- Nd2Co7C3 (P6/mmm, #191): DFT (PBE) formation energy 0.0 eV/atom
- ordered Ru2As0.5P0.5 (P4mm, #99): rev-vdW-DF2 (remark: doubtful: it includes the strain energy of another functional's geometry) formation energy -0.1 eV/atom
- WRuSi (P-62m, #189): r2SCAN+rVV10 (remark: doubtful: it includes the strain energy of another functional's geometry) formation energy -0.2 eV/atom
- Hg3S2Te (P3m1, #156): vdW-DF formation energy -0.2 eV/atom
- Fe2PtMn (I4/mmm, #139): DFT (PBEsol) (remark: not the ground state) formation energy 0.0 eV/atom
- B4Ge (R-3m): LAK formation energy 0.4 eV/atom
- AlB2As3 (P-6m2): DFT (LDA) formation energy 0.3 eV/atom
- tin triphosphide (R-3m, #166): LAK (remark: doubtful: it includes the strain energy of another functional's geometry) formation energy 0.0 eV/atom
- SrPbBr4 (P4/nmm): r2SCAN+rVV10 (remark: doubtful: it includes the strain energy of another functional's geometry) formation energy -1.8 eV/atom
- NaBaCrO3 (Cmce, #64): PBE+U formation energy -2.2 eV/atom
- Sr2TiNbO6 (P4/mmm): SCAN (remark: doubtful: it includes the strain energy of another functional's geometry) formation energy -3.4 eV/atom
- CaCu5 (P6/mmm, #191): DFT (PBEsol) formation energy -0.1 eV/atom